Simulation summary

| crystal | symmetry | method | result |
|---|---|---|---|
| monoclinic CsAgFeCl₆ | C2, no. 5 | r2SCAN+U+rVV10 | effective electron mass in the b direction 9.9 m0; electron effective mass along a 24 m0 |
| tetragonal ordered Mg₀.₄Cd₀.₂Zn₀.₄Te | I-4m2, no. 119 | r2SCAN+rVV10 | electron eff. mass (ab plane) 0.15 m0; electron m* (∥ c) 0.18 m0 |
| triclinic Fe₃IBr₇ | P1, no. 1 | r2SCAN+U+rVV10 | conduction-band effective mass at 11° from the normal to the (001) plane 4.8 m0; me* at 11° from b 12 m0 |
| tetragonal Ag₂CoBr₄ | I-42m, no. 121 | r2SCAN+U+rVV10 | electron eff. mass (ab plane) 0.54 m0; electron m* (∥ c) 0.65 m0 |